Simulation summary

| Compound | Case | Functional | Remark | Result |
|---|---|---|---|---|
| CH2C(CH)NH2 adsorbed on Al/Cu-terminated θ-CuAl2(101) | - | rev-vdW-DF2 | the surface itself rearranges | minimum adsorbate–surface C–Al distance 1.97 Å; minimum adsorbate–surface C–Cu distance 2.12 Å; d(C–H) in the adsorbate 1.10 Å; longest intra-adsorbate C-C bond length 1.48 Å; d(C–N) in the adsorbate 1.36 Å; length of the longest N-H bond within the adsorbed species 1.02 Å |
| MeCpH adsorbed on Al-terminated D023-ZrAl3(110) | MeCpH: 1-methylcyclopentadiene | rev-vdW-DF2 | - | minimum adsorbate–surface C–Al distance 2.10 Å; longest intra-adsorbate C-C bond length 1.53 Å |
| CO adsorbed on the (100) facet of NiAl with Al as the terminating layer | - | rev-vdW-DF2 | - | minimum adsorbate–surface C–Al distance 1.96 Å; minimum adsorbate–surface C–Ni distance 2.17 Å; minimum adsorbate–surface O–Al distance 1.91 Å; d(C–O) in the adsorbate 1.48 Å |
| CH3 adsorbed on Al-terminated RuAl(100) precovered with 1.9 chd per nm² | 1.61 nm² cell, chd: 1,3-cyclohexadiene | rev-vdW-DF2 | - | minimum adsorbate–surface C–Al distance 2.01 Å; d(C–H) in the adsorbate 1.10 Å |
| CH2CH adsorbed on (110)-oriented, Al/Rh-terminated RhAl after predeposition of 15.8 Al atoms per nm² | surface cell area 1.01 nm² | rev-vdW-DF2 | the surface itself rearranges | minimum adsorbate–surface C–Al distance 1.99 Å; length of the longest C-H bond within the adsorbed species 1.11 Å; C–C bond length in the adsorbate 1.54 Å |